DFT results

With DFT-LDA, we obtain for antipolar orthorhombic (Pbca) Hf$_{0.5}$Zr$_{0.5}$O$_2$ doped with 12.5 cat.% Fe, charge-compensated by oxygen vacancies on 3.12% of the O sites (stress-free, one quasi-random Hf14Zr14Fe4O62 cell) (remark: not checked against measurements) a smallest pseudocubic lattice constant of 4.973 Å, an intermediate edge length of the pseudocubic cell of 4.981 Å and a longest pseudocubic lattice parameter of 5.151 Å. With scalar-relativistic PBE0, we obtain for a two-atom system of uncharged Co and Hg in free space (lowest electronic state found, relative to the separate atoms) (remark: not checked against measurements) an energy relative to the separated atoms at R = 0.35 Å of 7676.8 eV, an energy relative to the separated atoms at R = 0.4 Å of 5219.6 eV, an energy relative to the separated atoms at R = 0.45 Å of 3677.3 eV, an energy relative to the separated atoms at R = 0.5 Å of 2655.4 eV, an energy relative to the separated atoms at R = 0.6 Å of 1417.4 eV and an energy relative to the separated atoms at R = 0.7 Å of 780.4 eV. With r²SCAN, we obtain for an In atom (bonded to 5 O; 3.49 Å from the defect) at an O vacancy holding one H (charge -1; as H on metal; the missing O was bonded to 2 Ga and 1 Zn; nearest metals Ga at 1.7 Å, Ga at 1.9 Å, Zn at 2.4 Å, Ga at 2.6 Å and Ga at 3.7 Å) in amorphous In-Ga-Zn oxide (In:Ga:Zn = 2:1:1) (remark: such values missed their lab check, which had only other elements; a learned potential made the glass; the structure isn't a minimum in HSE06; metals trap two of the electrons, and in HSE06 such forms are almost never as stable as charge +1) a C_Q(¹¹⁵In) of -334 MHz and an electric field gradient asymmetry parameter of 0.28. With r²SCAN, we obtain for anion-doped polar o-Hf$_{0.5}$Zr$_{0.5}$O$_2$ with 9.38% of the anion sites occupied by N and 4.69% of the O sites vacant as charge compensation (stress-free, one quasi-random Hf16Zr16O55N6 cell, single domain, axis 1 the long one and 3 along the polarization as counted from fluorite) (remark: not checked against measurements; a more distorted form of the stress-free polar phase is lower) an elastic stiffness coefficient c44 (Voigt notation) of 72 GPa, an elastic stiffness coefficient c55 (Voigt notation) of 69 GPa and an elastic stiffness coefficient c66 (Voigt notation) of 99 GPa. With r2SCAN with HSE06 band edges + a polaron self-interaction correction, we obtain for aluminum in an interstitial position in t-ZrO$_2$ (remark: a lower state may be missing; a charge may not be stable) a ZPL position for hole capture by a center of charge +2 of 4.86 eV, a structural relaxation energy after a defect of charge +2 captures a hole of 1.02 eV, an average phonon energy ⟨ħω⟩ for hole trapping at a defect of charge +2 of 71 meV, a Huang–Rhys factor (lower bound) for hole capture in the +2 charge state of 14.3, a classical energy barrier for hole capture by multiphonon emission at charge +2 of 3.62 eV and an emission FWHM at room temperature for hole capture in charge state +2 of 0.68 eV. With r2SCAN+rVV10, we obtain for the reaction Si (second layer) + Ge (top layer) → Si (top layer) + Ge (second layer) (direct exchange between the top two layers; the two bonded atoms swap places directly, with no adatom or vacancy to help) on H-covered Ge(001)-2×1 (2.56 nm² cell) a ZPE correction to the barrier of -0.06 eV and a zero-point energy correction to the reaction energy of 0.01 eV. Calculations on iron incorporated on the silicon sublattice in β-Si$_3$N$_4$ (charge -2, spin 2, about Cs symmetry, nucleus: Si with 4 N at 1.65 to 1.76 Å, 3.02 Å from the atom with the most spin, mean of 2 alike) with DD-PBE0 on HSE06 geometries (remark: the isotropic part lacks core polarization) yield a ²⁹Si a$_{iso}$ of -1.34 MHz and an anisotropic ²⁹Si hyperfine constant b (A∥ = a + 2b) of -0.58 MHz. With HSE06 on r2SCAN geometries, we obtain for a Zn atom (bonded to 4 O at 1.89 to 2.10 Å) in amorphous InGaZnO4 of low density (5.24 g/cm³) (defect-free, quenched sample 3) (remark: such values missed their lab check; a learned potential made the glass) a nuclear quadrupole coupling constant C_Q of ⁶⁷Zn of 24.7 MHz. Calculations on the gas-phase reaction ZrF(OH)⁻ → Zr(OH)⁻ + F with ωB97M-V//ωB97X-D3(BJ) (remark: not checked against measurements) yield a 0 K dissociation energy of 7.01 eV. Calculations on Ba$_3$Cd$_2$As$_4$ (barium cadmium arsenide) (C2/m) (r2SCAN structure, axes b < c < a) with PBEsol + Boltzmann transport with a constant mean free path (remark: the same calculation in r2SCAN missed its lab check; without dispersion, so weakly bound layers or chains may lie too far apart; its Fermi surface is small, so slight doping could change this greatly; it has a gap, or nearly one, in some functional, so may be no metal; a component's sign depends on the scattering that is assumed; so anisotropic that a polycrystal's value can lie far from the mean) yield an ordinary Hall effect (OHE) coefficient averaged over orientations at 295 K (weak field, negative for electrons) of 72.6 ×10⁻¹⁰ m³/C. With transition-state theory on rev-vdW-DF2//r2SCAN+rVV10, we obtain for the reaction O-H* + HfCpCl3 → O-HfCl3* + CpH (HfCpCl3 = trichloro(cyclopentadienyl)hafnium) on SiOCH, modeled as methylated amorphous SiO$_2$ with 2.8 Si-CH$_3$ and 1.4 OH per nm² (1.45 nm² cell, gas at 10 Pa) (remark: this method missed its lab check on sticking probabilities; one patch of a glass that a learned potential made; the slab may have a lower form; with estimated vibrations) a log10(k/s⁻¹) from the adsorbed state at 250 °C of 3.8. Calculations on wurtzite Al$_{0.67}$Sc$_{0.33}$N doped with 8.33% Ga on the cation sites ((0001) film at -3% biaxial strain, one quasi-random Al28Sc16Ga4N48 cell, single domain) with DFT-LDA (remark: not checked against measurements) yield a piezoelectric tensor element e33 of 1.58 C/m², a piezoelectric tensor element e31 of -0.80 C/m², a piezoelectric tensor element e15 of -0.50 C/m² and a clamped-film piezoelectric coefficient e$_{31}$,f of -1.62 C/m².